DFT results

CSe2 (space group #15) | rVV10 | calculated minimum direct energy gap 1.621 eV
MgZn3S2Se2 (space group #160) | HSE06 | calculated minimum direct energy gap 2.669 eV
PbZn2O3 (space group #71), with the lattice vectors of BaZn2O3 | LDA | calculated minimum direct energy gap 1.896 eV
Ca4HgTe4S (space group #71) | GW (G0W0 from r2SCAN) | calculated minimum direct energy gap 1.723 eV
ZnN2O6 (space group Pa-3), -1.6% uniaxial strain along [110] | HSE06@PBE | calculated minimum direct energy gap 5.556 eV
RbZn2I5 (space group #5) | r2SCAN | calculated minimum direct energy gap 3.603 eV
CdHg4S3Te2 (space group Imm2) | r2SCANh | calculated minimum direct energy gap 0.228 eV
KHgF3 (space group Pm-3m) | TPSS | calculated minimum direct energy gap 3.101 eV
GeSe3 (space group #11) | HSEsol | calculated minimum direct energy gap 0.390 eV
NaBiAg2Cl6 (space group R3), at 6 GPa | r2SCAN+rVV10 | calculated minimum direct energy gap 3.335 eV
Hf3TiS8, sheet | HSE06 | calculated minimum direct energy gap 1.579 eV
InAlN2 (space group #164) | LDA | calculated minimum direct energy gap 1.654 eV; vs observed: Al0.5In0.5N (alloy, wurtzite, P63mc): optical gap 2.56 eV (film, sputtered on sapphire, degenerate n-type 10^20-10^21 cm-3, Burstein-Moss shifted)
Cs2CuAuCl2Br4 (space group #139), ε = -3% along [100], all other strain components zero | PBE0 | calculated minimum direct energy gap 1.792 eV
Ga5Al3P8 (space group Amm2) | DD-PBE0 | calculated minimum direct energy gap 2.154 eV
CsPH (space group #1) | RS-DDH | calculated minimum direct energy gap 3.872 eV
triclinic Mg2V2O7 | r2SCAN+D3(BJ) | calculated minimum direct energy gap 3.386 eV